DFT results

With rev-vdW-DF2, we obtain for Bi2OSe2 in P4/nmm a magnetization M of 0.00 μ_B/atom. Calculations on RuBe2 in P63/mmc with r2SCAN meta-GGA (remark: the magnetic order is undecided) yield a magnetization M of 0.12 μ_B/atom. With r2SCAN meta-GGA, we obtain for LiLa5Si4ON10 in P1 a magnetization M of 0.00 μ_B/atom. Calculations on Ni7Ge4 in Imm2 with r2SCAN meta-GGA yield a magnetization M of 0.00 μ_B/atom.